formula	space group	system	theory	remark	result
cubic Ni	Fm-3m, No. 225	fully relaxed (111)[11-2] shear deformation	RPBE	-	true shear stress (at 1.4% shear strain) 0.93 GPa; true shear stress (at 3.5% shear strain) 2.16 GPa; true shear stress (at 7% shear strain) 3.73 GPa; true shear stress (at 10.5% shear strain) 4.66 GPa; true shear stress (at 12.2% shear strain) 4.88 GPa; true shear stress (at 14% shear strain) 4.95 GPa
the gas-phase reaction AlCpCl2 → AlCpCl + Cl	-	-	RPBE//PBE0-D3(BJ)	not checked against measurements	reaction enthalpy at 298 K 423.3 kJ/mol